DFT results

[SevenNet-l3i5 (machine-learned potential)] CrRu3 (space group Pm-3m) (remark: without LO-TO splitting): highest optical phonon frequency at Γ = 196 cm-1
[PET-OMat-S+D3(BJ) (machine-learned potential)] Zn2SiO4 phase III, +4.5% [001]/[010] shear strain (remark: without LO-TO splitting): highest optical phonon frequency at Γ = 992 cm-1
[PBEsol] Li3PS4 (space group I-42m), at the lattice parameters of Li3PSe4 (remark: without LO-TO splitting): highest optical phonon frequency at Γ = 501 cm-1
[r²SCAN] Ni2Al (space group I4/mcm), external pressure of 8 GPa (remark: without LO-TO splitting): highest optical phonon frequency at Γ = 585 cm-1
[r²SCAN] HfNbSi (space group Ima2) (remark: without LO-TO splitting): highest optical phonon frequency at Γ = 380 cm-1
[HSE06+D3(BJ)] HfPtSe3Te (space group P3m1) (remark: without LO-TO splitting): highest optical phonon frequency at Γ = 230 cm-1
[HSE06] FrCs4HBr4 (space group I4/m) (remark: without LO-TO splitting): highest optical phonon frequency at Γ = 375 cm-1
[r²SCAN] LiTlMoF6 (space group P312) (remark: without LO-TO splitting): highest optical phonon frequency at Γ = 590 cm-1
[PBEsol] In2Al3GaAs4P2 (space group Cm), at 4 GPa (remark: without LO-TO splitting): highest optical phonon frequency at Γ = 414 cm-1
[r²SCAN] Y2B3C (space group Imm2) (remark: without LO-TO splitting): highest optical phonon frequency at Γ = 779 cm-1
[PBEsol] BaZnIn3 (space group I-4m2) (remark: without LO-TO splitting): highest optical phonon frequency at Γ = 157 cm-1
[optB88-vdW] ZrRhBi (space group F-43m) (remark: without LO-TO splitting): highest optical phonon frequency at Γ = 186 cm-1
[HSE06] SrCuZn2Ga (space group Imm2) (remark: without LO-TO splitting): highest optical phonon frequency at Γ = 176 cm-1
[r²SCAN] Ga4AlAsSb4 (space group R3m) (remark: without LO-TO splitting): highest optical phonon frequency at Γ = 329 cm-1
[LDA] CdAs2 (space group I4_122), -1.5% uniaxial deformation along [110] (remark: without LO-TO splitting): highest optical phonon frequency at Γ = 258 cm-1
[HISS] CsCl3 (space group R-3m) (remark: without LO-TO splitting): highest optical phonon frequency at Γ = 293 cm-1
[r²SCAN+D3(BJ)] CuAlSe2 (space group Pm), at 0.5 GPa (remark: without LO-TO splitting): highest optical phonon frequency at Γ = 380 cm-1
[r²SCAN] α-Ta2C (space group P-3m1) (remark: without LO-TO splitting): highest optical phonon frequency at Γ = 654 cm-1
[PBEsol] BaAl2O4 (space group P6322), +1.5% uniaxial strain along [0001] (remark: without LO-TO splitting): highest optical phonon frequency at Γ = 931 cm-1
[HSE06] Pd2AgZn (space group Fm-3m), external pressure of 8 GPa (remark: without LO-TO splitting): highest optical phonon frequency at Γ = 215 cm-1
[PBEsol] ordered Hf0.5Ti0.5Nb4 (space group Cmmm) (remark: without LO-TO splitting): highest optical phonon frequency at Γ = 220 cm-1
[SevenNet-0 (machine-learned potential)] BeMn3Te4 (space group P3m1), at the lattice parameters of BeCd3Te4 (remark: without LO-TO splitting): highest optical phonon frequency at Γ = 412 cm-1
[SG4] BaMgRh2N2 (space group P4/mmm) (remark: without LO-TO splitting): highest optical phonon frequency at Γ = 845 cm-1
[PBEsol] Mo2IrZn (space group P4/mmm) (remark: without LO-TO splitting): highest optical phonon frequency at Γ = 241 cm-1